Formula & Symmetry & Case & Theory & Remark & Specific surface energy [J/m^2] & experimental value \\
\hline
TiIn & P-6m2 & (11-20) surface, 7.7 Å film & PET-OMat-S (machine-learned potential) & - & 1.0 & - \\
orthorhombic W₃Mo₂ & Fmmm, #69 & (010) surface, 9.0 Å film & PET-OMat-S (machine-learned potential) & - & 3.0 & - \\
zinc-blende CdTe & - & (110) surface, 11.7 Å film & DFT-LDA & - & 0.3 & - \\
ε-FeSi & P2₁3, #198 & (001) surface, 8.8 Å film & optB86b-vdW & doubtful: it includes the strain energy of another functional's geometry & 2.7 & - \\
tetragonal Hf₂Si & I4/mcm, #140 & (100) surface, 12.9 Å film & SevenNet-0 (machine-learned potential) & - & 2.4 & - \\
rhombohedral Al₂AsSb & R3m, #160 & (112̄0) surface, 6.3 Å film & r²SCAN+rVV10 & doubtful: it includes the strain energy of another functional's geometry & 0.8 & - \\
hexagonal TaC & P6₃mc, #186 & (101̄0) surface, 14.7 Å film & DFT (PBE) & doubtful: it includes the strain energy of another functional's geometry & 2.1 & TaC (phase not stated): mean surface energy 1.29 J/m² (1373 K) \\
rhombohedral CdHgSTe & R3m, #160 & (112̄0) surface, 6.6 Å film & PET-OMat-S (machine-learned potential) & - & 0.2 & - \\
MgBeO2 & P3m1 & (11-20) surface, 4.5 Å film & DFT-LDA & doubtful: it includes the strain energy of another functional's geometry & 1.4 & - \\
rhombohedral YInAl₂N₄ & R3m, #160 & (112̄0) surface, 6.3 Å film & PET-MAD-S 1.6 (machine-learned potential) & - & 1.7 & - \\
MoC & P63/mmc & (10-10) surface, 12.6 Å film & DFT (PBE) & - & 2.1 & - \\
monoclinic VCo₂NiSi₂ & P2₁/m, #11 & (010) surface, 7.1 Å film & MACE-MPA-0 (machine-learned potential) & - & 2.5 & - \\
MnP-type NiSi & Pnma, #62 & (001) surface, 8.3 Å film & DFT (PBEsol) & - & 2.1 & - \\
B2 IrGa & - & (110) surface, 4.3 Å film & LDA (VWN) & doubtful: it includes the strain energy of another functional's geometry & 2.0 & - \\
rock-salt BaS & Fm3̄m, #225 & (110) surface, 6.7 Å film & DFT (PBEsol) & - & 0.8 & - \\
tetragonal SnCuO₂ & P4/nmm, #129 & (100) surface, 5.7 Å film & PET-OMAD-S (machine-learned potential) & - & 0.6 & - \\
trigonal Co₂AlPb₂ & P3̄m1, #164 & (101̄0) surface, 6.9 Å film & RPBE & doubtful: it includes the strain energy of another functional's geometry & 1.3 & - \\
trigonal InGa₂As₂Bi & P3m1, #156 & (112̄0) surface, 8.6 Å film & PBE+D3(BJ) & doubtful: it includes the strain energy of another functional's geometry & 0.5 & - \\
trigonal WSiC₂ & P3m1, #156 & (112̄0) surface, 6.2 Å film & PET-OMat-S (machine-learned potential) & - & 1.9 & - \\
1T-NiTe₂ & - & (101̄0) surface, 6.7 Å film & DFT (PBE) & - & 0.4 & - \\
orthorhombic InGaP₂ & Pmn2₁, #31 & (110) surface, 3.6 Å film & PBE+D3(BJ) & doubtful: it includes the strain energy of another functional's geometry & 0.9 & - \\
rhombohedral HfZrC₂ & R3̄m, #166 & (101̄0) surface, 5.7 Å film & SevenNet-l3i5 (machine-learned potential) & - & 3.5 & - \\
rock-salt TiN & Fm3̄m, #225 & (001) surface, 4.2 Å film & DFT (PBE) & - & 1.3 & - \\
HgZnSSe & P3m1 & (11-20) surface, 6.1 Å film & RPBE & doubtful: it includes the strain energy of another functional's geometry & 0.1 & - \\